[HISS] NaGeBiTe3 (P3m1), (11-20) surface, 8.6 Å film: valence band maximum below the vacuum level = 5.02 eV
[r2SCAN meta-GGA] GaScY₂N₄ (C2/m, no. 12), (010) surface plane, film thickness 8.1 Å: valence band maximum below the vacuum level = 3.55 eV
[r2SCAN meta-GGA] CuKSe (P6₃/mmc, no. 194), (112̄0) surface plane, film thickness 4.1 Å: valence band maximum below the vacuum level = 3.69 eV
[DFT (PBEsol)] ZnCsAs (P6̄m2, no. 187), (112̄0) surface plane, film thickness 6.3 Å: valence band maximum below the vacuum level = 3.54 eV
[DFT-LDA] In2Ga3As3Sb2 (Imm2), (100) surface, 8.5 Å film: valence band maximum below the vacuum level = 4.82 eV
[HSE12] Hg₃CdSe₂Te₂ (R3m, no. 160), (112̄0) surface plane, film thickness 8.9 Å: valence band maximum below the vacuum level = 5.80 eV
[DFT-LDA] BiSbSe₂Te (P2₁/m, no. 11), nanosheet, 2 ML: valence band maximum below the vacuum level = 5.45 eV
[DFT (PBEsol)] NbVO5 (P4/nmm), (100) surface, 16.9 Å film: valence band maximum below the vacuum level = 7.38 eV
[DFT-LDA] ZnHgS₂ (Pmn2₁, no. 31), (100) surface plane, film thickness 9.8 Å: valence band maximum below the vacuum level = 6.01 eV
[r2SCAN+SOC] Al₂GaP₂Sb (I4̄m2, no. 119), (100) surface plane, film thickness 4.0 Å: valence band maximum below the vacuum level = 5.02 eV
[HISS+SOC] AgTeI (C2/m, no. 12), (100) surface plane, film thickness 10.9 Å: valence band maximum below the vacuum level = 6.07 eV
[r2SCAN+rVV10] LaBaNO (R3m, no. 160), (112̄0) surface plane, film thickness 9.4 Å: valence band maximum below the vacuum level = 2.27 eV
[r2SCAN meta-GGA] Ga₂In₃P₄Sb (R3m, no. 160), (112̄0) surface plane, film thickness 8.2 Å: valence band maximum below the vacuum level = 5.25 eV
[DFT-LDA] AgLaBaS₃ (P2₁/m, no. 11), (010) surface plane, film thickness 8.5 Å: valence band maximum below the vacuum level = 4.89 eV
[rev-vdW-DF2] IrMnCl₆ (C2, no. 5), nanosheet, 1 monolayer: valence band maximum below the vacuum level = 6.33 eV
[r2SCAN meta-GGA] La₂LiSbO₆ (P2₁/c, no. 14), (010) surface plane, film thickness 5.7 Å: valence band maximum below the vacuum level = 5.64 eV
[HISS+SOC] CdAg₂SiS₃Se (Cm, no. 8), (010) surface plane, film thickness 15.7 Å: valence band maximum below the vacuum level = 6.86 eV
[HSE12] LiNa₄I₅ (Immm, no. 71), (100) surface plane, film thickness 4.4 Å: valence band maximum below the vacuum level = 6.78 eV
[MVS] rhombohedral arsenic telluride, nanosheet, 3 ML: valence band maximum below the vacuum level = 4.77 eV
[r2SCAN+D3(BJ)] SiSe (Cmc21), sheet, 2 layers: valence band maximum below the vacuum level = 4.92 eV
[r2SCAN meta-GGA] CsHgBrI2 (P21/m), (010) surface, 10.1 Å film: valence band maximum below the vacuum level = 6.22 eV
[DFT-LDA] CoLa₂Si (R3m, no. 160), (112̄0) surface plane, film thickness 8.1 Å: valence band maximum below the vacuum level = 3.22 eV
[DFT (PBEsol)] Na₅H₄F (C2/m, no. 12), (100) surface plane, film thickness 9.7 Å: valence band maximum below the vacuum level = 3.82 eV
[HSE06 hybrid DFT] CaH₂F₄ (Fddd, no. 70), (010) surface plane, film thickness 7.5 Å: valence band maximum below the vacuum level = 10.13 eV
[r2SCAN+rVV10] Sn3Se3S (P21/m), sheet, 1 layer: valence band maximum below the vacuum level = 5.05 eV
[TASK] scandium(III) selenide (R3̄m, no. 166), nanosheet, 2 ML: valence band maximum below the vacuum level = 6.87 eV
[HSE12] TiYGe (I4/mmm, no. 139), (100) surface plane, film thickness 4.0 Å: valence band maximum below the vacuum level = 3.46 eV
[r2SCAN meta-GGA] Pb3Se2Te (P2/m), (110) surface, 3.8 Å film: valence band maximum below the vacuum level = 4.37 eV
[DFT (PBEsol)] NbSr₂N₃ (C2/c, no. 15), (001) surface plane, film thickness 6.2 Å: valence band maximum below the vacuum level = 3.88 eV
[DFT-LDA] AlYN₂ (Pna2₁, no. 33), (010) surface plane, film thickness 14.0 Å: valence band maximum below the vacuum level = 4.25 eV
[r2SCAN meta-GGA] Ga₂SeS, As(S) center in a sheet, 1 out of 8: valence band maximum below the vacuum level = 5.88 eV
[r2SCAN+D3(BJ)] ZrHfSe₂Te₂ (Pm, no. 6), nanosheet, 1 monolayer: valence band maximum below the vacuum level = 4.97 eV